Computed values

Q: What does transition-state theory on r2SCAN+rVV10 give for the reaction C4H11OSi* + H* → C4H12OSi at a full inhibitor layer of butylsilane (bound by SiH3(nBu) + H* → SiC4H11* + H2; 2.7 per nm²) on amorphous Al2O3 with 7.2 OH per nm² (1.11 nm² cell) (remark: this method missed its lab check on layers' densities and losses; one patch of a glass that a learned potential made; the reference surface relaxed to a lower form; the slab has a lower form)?
A: The Arrhenius activation energy of the forward reaction at 250 °C is 0.38 eV, the forward log10 A (A in s⁻¹, 250 °C) is 13.0, the log10[k₊ (s⁻¹)] for the forward reaction at 250 °C is 9.3, the lg(k_rev/s⁻¹), T = 250 °C is 12.3, the −k_B d ln k_des/d(1/T) of the gaseous product at 250 °C is 1.26 eV and the log10 A (s⁻¹) for desorption of the gaseous product at 250 °C is 18.7.

Task: estimate the transition-state theory on rev-vdW-DF2//r2SCAN+rVV10 result for the reaction C5HF6O2* + H* → Hhfac at a full inhibitor layer of hexafluoroacetylacetone (enol) (bound by Hhfac + OH* → C5HO2F6* + H2O; 2.5 per nm²) on amorphous HfO2 with 6.7 OH per nm² (1.19 nm² cell) (remark: r2SCAN+rVV10 missed its lab check on layers' densities and losses; one patch of a glass that a learned potential made).
Answer: Arrhenius activation energy of the forward reaction at 250 °C 1.57 eV, log10[k₊ (s⁻¹)] for the forward reaction at 250 °C -1.7 and lg(k_rev/s⁻¹), T = 250 °C 12.7